Computed values

A P atom occupying an O lattice site in YAG (Y<sub>3</sub>Al<sub>5</sub>O<sub>12</sub>) (space group Ia-3d, No. 230) was studied in DFT-HSE06, where its distance from the P atom to its nearest neighbour, Al (charge -1) equals 2.12 Å and its displacement of the P atom from the lattice site (charge -1) equals 0.36 Å.